Simulation summary

We ran DFT-LDA on a rhombohedral-stacked MoSe₂ bilayer in the AbA BcB configuration (stacking read from the bottom up, capitals denote anions, perpendicular displacement field D/ε0, positive from bottom to top, ions clamped, steps taken as upper minus lower vacuum with the bare field's potential drop subtracted) (remark: not checked against measurements) and found that its electrostatic potential step at -2 V/nm is -2321.3 mV, its electrostatic potential step at -1 V/nm is -1195.6 mV, its electrostatic potential step at -0.4 V/nm is -520.2 mV, its electrostatic potential step at 0 V/nm is -69.8 mV, its electrostatic potential step at 0.4 V/nm is 380.6 mV and its electrostatic potential step at 1 V/nm is 1055.8 mV.